DFT results

crystal & symmetry & theory & remark & result \\
\hline
MnPtCd & No. 44 & r2SCAN & - & maximum local magnetic moment 4.08 μB; saturation magnetic polarisation J$_{s}$ 1.01 T; abs(P(E$_{F}$)) 8 %; energy of the lowest non-ferromagnetic order relative to the ferromagnetic state 18 meV per magnetic atom \\
Fe$_{5}$V(PO$_{4}$)$_{6}$ & No. 146 & r2SCAN+U & - & maximum local magnetic moment 4.11 μB; saturation magnetic polarisation J$_{s}$ 0.14 T; energy of the lowest non-ferromagnetic order relative to the ferromagnetic state -15 meV per magnetic atom \\
LiNb6O12 & C2/c & r2SCANh & the magnetic order is undecided & maximum local magnetic moment 0.16 μB; saturation magnetic polarisation J$_{s}$ 0.00 T; energy of the lowest non-ferromagnetic order relative to the ferromagnetic state -14 meV per magnetic atom \\
Fe$_{4}$BSb$_{2}$ & No. 140 & r2SCAN & the magnetic order is undecided & maximum local magnetic moment 2.51 μB; saturation magnetic polarisation J$_{s}$ 1.12 T; abs(P(E$_{F}$)) 53 %; energy of the lowest non-ferromagnetic order relative to the ferromagnetic state 0.0 meV per magnetic atom \\
Mn$_{4}$GaSe$_{4}$S$_{4}$ & No. 216 & r2SCAN+rVV10 & - & maximum local magnetic moment 3.73 μB; saturation magnetic polarisation J$_{s}$ 0.68 T; abs(P(E$_{F}$)) 91 %; energy of the lowest non-ferromagnetic order relative to the ferromagnetic state 51 meV per magnetic atom \\
Ta$_{4}$FeSiB$_{2}$ & No. 140 & r2SCAN & - & maximum local magnetic moment 2.19 μB; saturation magnetic polarisation J$_{s}$ 0.00 T; abs(P(E$_{F}$)) 0.00 %; energy of the lowest non-ferromagnetic order relative to the ferromagnetic state -24 meV per magnetic atom \\
Rb$_{2}$GdScO$_{4}$ & No. 57 & r2SCAN & - & maximum local magnetic moment 6.85 μB; saturation magnetic polarisation J$_{s}$ 0.00 T; energy of the lowest non-ferromagnetic order relative to the ferromagnetic state -2 meV per magnetic atom \\
Cu$_{2}$Fe$_{3}$S$_{10}$ & No. 1 & r2SCAN & the magnetic order is undecided & maximum local magnetic moment 0.35 μB; saturation magnetic polarisation J$_{s}$ 0.05 T; abs(P(E$_{F}$)) 33 %; energy of the lowest non-ferromagnetic order relative to the ferromagnetic state 0.0 meV per magnetic atom \\
KMo$_{2}$(PO$_{4}$)$_{3}$ & No. 19 & r2SCAN+U & - & maximum local magnetic moment 1.13 μB; saturation magnetic polarisation J$_{s}$ 0.19 T; energy of the lowest non-ferromagnetic order relative to the ferromagnetic state 1 meV per magnetic atom \\
Pb3Ru3O10 & I41/amd & r2SCAN & - & maximum local magnetic moment 1.07 μB; saturation magnetic polarisation J$_{s}$ 0.00 T; abs(P(E$_{F}$)) 0.00 % \\
CoSi$_{3}$P$_{4}$ & No. 121 & r2SCAN & - & maximum local magnetic moment 0.85 μB; saturation magnetic polarisation J$_{s}$ 0.08 T; abs(P(E$_{F}$)) 98 %; energy of the lowest non-ferromagnetic order relative to the ferromagnetic state 27 meV per magnetic atom \\
ZrAs (zirconium monoarsenide) & No. 63 & r2SCAN & the magnetic order is undecided & maximum local magnetic moment 0.10 μB; saturation magnetic polarisation J$_{s}$ 0.05 T; abs(P(E$_{F}$)) 13 %; energy of the lowest non-ferromagnetic order relative to the ferromagnetic state 1 meV per magnetic atom \\
Mn$_{8}$CoNi$_{3}$Al$_{4}$ & No. 215 & r2SCAN & - & maximum local magnetic moment 3.58 μB; saturation magnetic polarisation J$_{s}$ 0.21 T; abs(P(E$_{F}$)) 3 %; energy of the lowest non-ferromagnetic order relative to the ferromagnetic state -116 meV per magnetic atom \\
BaTi2As2O & P4/mmm & r2SCAN & - & maximum local magnetic moment 0.51 μB; saturation magnetic polarisation J$_{s}$ 0.00 T; abs(P(E$_{F}$)) 0.00 %; energy of the lowest non-ferromagnetic order relative to the ferromagnetic state -28 meV per magnetic atom \\
Fe$_{2}$Co$_{4}$NiAl$_{3}$ & No. 166 & r2SCAN & - & maximum local magnetic moment 3.01 μB; saturation magnetic polarisation J$_{s}$ 1.12 T; abs(P(E$_{F}$)) 97 %; energy of the lowest non-ferromagnetic order relative to the ferromagnetic state 25.5 meV per magnetic atom \\
AgCu$_{2}$O$_{4}$ & No. 12 & r2SCAN & - & maximum local magnetic moment 0.42 μB; saturation magnetic polarisation J$_{s}$ 0.00 T; abs(P(E$_{F}$)) 0.00 %; energy of the lowest non-ferromagnetic order relative to the ferromagnetic state -9 meV per magnetic atom \\
Fe$_{4}$BAs$_{2}$ & No. 140 & r2SCAN & - & maximum local magnetic moment 2.44 μB; saturation magnetic polarisation J$_{s}$ 1.28 T; abs(P(E$_{F}$)) 49 %; energy of the lowest non-ferromagnetic order relative to the ferromagnetic state 11 meV per magnetic atom \\
FeCr7N16 & P-6m2 & r2SCANh & - & maximum local magnetic moment 1.70 μB; saturation magnetic polarisation J$_{s}$ 0.12 T \\
Mg$_{3}$MnO$_{4}$ & No. 139 & r2SCAN+U & - & maximum local magnetic moment 4.16 μB; saturation magnetic polarisation J$_{s}$ 0.00 T; energy of the lowest non-ferromagnetic order relative to the ferromagnetic state -48 meV per magnetic atom \\
Cr$_{3}$Ru$_{2}$Ge$_{2}$ & No. 123 & r2SCAN & the magnetic order is undecided & maximum local magnetic moment 2.59 μB; saturation magnetic polarisation J$_{s}$ 0.27 T; abs(P(E$_{F}$)) 71 %; energy of the lowest non-ferromagnetic order relative to the ferromagnetic state -200 meV per magnetic atom \\
La$_{4}$GeS$_{2}$ & No. 63 & r2SCAN & the magnetic order is undecided & maximum local magnetic moment 0.08 μB; saturation magnetic polarisation J$_{s}$ 0.05 T; abs(P(E$_{F}$)) 3 % \\
Ta$_{3}$Co$_{2}$Ga$_{2}$ & No. 139 & r2SCAN & the magnetic order is undecided & maximum local magnetic moment 1.61 μB; saturation magnetic polarisation J$_{s}$ 0.00 T; abs(P(E$_{F}$)) 0.00 %; energy of the lowest non-ferromagnetic order relative to the ferromagnetic state -1 meV per magnetic atom \\
MgTaN$_{2}$ & No. 194 & r2SCAN & - & maximum local magnetic moment 0.29 μB; saturation magnetic polarisation J$_{s}$ 0.00 T; energy of the lowest non-ferromagnetic order relative to the ferromagnetic state -32.7 meV per magnetic atom \\
NiNb3F18 & R-3 & r2SCAN+rVV10 & the magnetic order is undecided & maximum local magnetic moment 2.20 μB; saturation magnetic polarisation J$_{s}$ 0.12 T; energy of the lowest non-ferromagnetic order relative to the ferromagnetic state 0.0 meV per magnetic atom \\